First-principles data

Calculations on WS2 grown at 1100 °C (anion share 0.75) with Nb at a doping level of 10^20.6 cm⁻³ with VASP (PBEsol) yield a log10 of the free hole concentration p in cm⁻³ of 20.60, an acceptor level above the valence band maximum of 0.110 eV, a log₁₀(solubility/cm⁻³) of 20.90 and a dopant supersaturation of -0.235 eV.
With VASP (PBEsol with hybrid band edges), we obtain for diamond (C), doped with 10^20.38 cm⁻³ B and 10^19 cm⁻³ N, grown at 1700 °C with 10^−3 bar of hydrogen, annealed at 575 °C (remark: hydrogen from H2 or its compound with the anion, whichever gives it the lower chemical potential) a log10 of the free hole concentration p in cm⁻³ of 19.07, a log₁₀(solubility/cm⁻³) of 16.64 and a dopant supersaturation of 0.464 eV.
With our DFT code (r²SCAN), we obtain for AlSb grown at 900 °C (anion share 0.6) with Be at a doping level of 10^19.3 cm⁻³ a log10 of the free hole concentration p in cm⁻³ of 19.30, a log₁₀(solubility/cm⁻³) of 20.04 and a dopant supersaturation of -0.366 eV.
With VASP (PBEsol with hybrid band edges), we obtain for GaSb doped to 10^18.3 cm⁻³ with beryllium, grown at 400 °C in 10^−1 bar of hydrogen with the anion chemical potential a fraction 1 of the way from the anion-poor to the anion-rich limit, and subsequently annealed at 400 °C a log10 of the free hole concentration p in cm⁻³ of 18.30, an acceptor level above the valence band maximum of 0.0101 eV, a common logarithm of the compensating charge per cubic centimetre of 13.25 and a dopant supersaturation of -0.394 eV.
Calculations on SnS grown at 400 °C (anion share 1) with Tl at a doping level of 10^16.3 cm⁻³ with HSE (33% exact exchange) defect energies in mass action yield a log10 of the free hole concentration p in cm⁻³ of 18.69, a common logarithm of the compensating charge per cubic centimetre of 12.04 and a dopant supersaturation of -0.511 eV.
With VASP (PBEsol), we obtain for a 4H-SiC crystal grown in hydrogen (10^−1 bar, 1550 °C, anion share 1) with Sc incorporated at 10^16.7 cm⁻³ (remark: hydrogen from H2 or its compound with the anion, whichever gives it the lower chemical potential) a log10 of the free hole concentration p in cm⁻³ of 15.65, an acceptor level above the valence band maximum of 0.286 eV and a dopant supersaturation of 0.495 eV.
Calculations on GaAs grown at 550 °C (anion share 0.8) with Be at a doping level of 10^17.5 cm⁻³ with VASP (PBEsol with hybrid band edges) yield a log10 of the free hole concentration p in cm⁻³ of 17.46, an acceptor level above the valence band maximum of 0.0202 eV, a log₁₀(solubility/cm⁻³) of 19.51 and a dopant supersaturation of -0.671 eV.
With our DFT code (r²SCAN), we obtain for ZnTe grown at 1000 °C (anion share 0.3) with P at a doping level of 10^19.42 cm⁻³ a log10 of the free hole concentration p in cm⁻³ of 19.42, an acceptor level above the valence band maximum of 0.0447 eV, a common logarithm of the compensating charge per cubic centimetre of 14 and a dopant supersaturation of -0.521 eV.
With HSE (33% exact exchange) defect energies in mass action, we obtain for SnSe co-doped with 10^18.63 cm⁻³ Na and 10^19.4 cm⁻³ Pb and grown at 290 °C with an anion share of 1 a log10 of the free hole concentration p in cm⁻³ of 18.63, a common logarithm of the compensating charge per cubic centimetre of 12.77 and a dopant supersaturation of -0.0169 eV.
With our DFT code (r²SCAN), we obtain for SnS grown at 680 °C (anion share 1) with Na at a doping level of 10^18.3 cm⁻³ a log10 of the free hole concentration p in cm⁻³ of 20.38, a common logarithm of the compensating charge per cubic centimetre of 14.89, a log₁₀(solubility/cm⁻³) of 20.71 and a dopant supersaturation of -0.590 eV.
Calculations on GaAs grown at 1000 °C (anion share 0.6) with Zn at a doping level of 10^19.7 cm⁻³ with VASP (PBEsol with hybrid band edges) yield a log10 of the free hole concentration p in cm⁻³ of 19.70 and a dopant supersaturation of -0.336 eV.
With VASP (PBEsol with hybrid band edges), we obtain for silicon–germanium containing 10% germanium and 10^17.1 gallium atoms/cm³, grown at 450 °C in a hydrogen ambient of 10^−4 bar a log10 of the free hole concentration p in cm⁻³ of 17.07, an acceptor level above the valence band maximum of 0.0396 eV and a dopant supersaturation of -0.258 eV.